First-principles data

Compound & Symmetry & Case & Functional & Remark & Result \\
\hline
hydroxylated anatase TiO2(001), with 4.7 terminal OH per nm² & - & F atom (in F5Mo; bonded to Mo; one of 3 alike) of reacted MoF6 (split into F5MoO (with O from the slab, on Ti) and F (on Ti)), coverage 0.78 per nm² & PBEsol ΔSCF on r²SCAN+rVV10 geometries & not checked against measurements; the real surface's full reconstruction is left out; other products may be lower; less sure, as electrons probably drifted into a level that the hole pulls down & core-level F 1s binding-energy shift (relative to F bonded to Mo in gaseous MoF6) -1.71 eV \\
nickel disilicide & Fm-3m, No. 225 & random distribution of interstitial carbon, defect-to-lattice-site ratio 5.8:100 & GGA-PBEsol & many defects may have changed form on relaxing; not fully relaxed & typical distance from C to the nearest C 3.53 Å; typical distance from C to the nearest Ni 1.92 Å; typical distance from C to the nearest Si 1.82 Å; typical distance from Ni to the nearest Ni 3.62 Å; typical distance from Ni to the nearest Si 2.28 Å; typical distance from Si to the nearest Si 2.57 Å \\